Computed values

HSE12 predicts that GaAlB2N4 [R3m] (at 9 GPa) has a calculated band-gap energy of 4.35 eV.
vdW-DF predicts that CsScSe2 [R-3m] has a calculated band-gap energy of 1.52 eV.
HSE06 gives ordered Sr₃Si₀.₅Ge₀.₅O [Imm2, no. 44] (pressure: 1 GPa) a calculated band-gap energy of 0.58 eV.
r2SCAN gives Fe2CoGa [F-43m] a calculated band-gap energy of 0.00 eV.
HSE12 predicts that TaZnAg [P4/nmm] (on the lattice of TaAuAg) has a calculated band-gap energy of 0.00 eV.
HSE06 gives ZrPbPtS₆ [P3m1, no. 156] (at the lattice parameters of ZrSnPtS₆) a calculated band-gap energy of 0.86 eV.
PBEsol gives ordered In₀.₈₇₅Al₀.₁₂₅As [R3m, no. 160] a calculated band-gap energy of 0.00 eV.
HSE06 predicts that Lu₂NS [R3m, no. 160] has a calculated band-gap energy of 0.00 eV.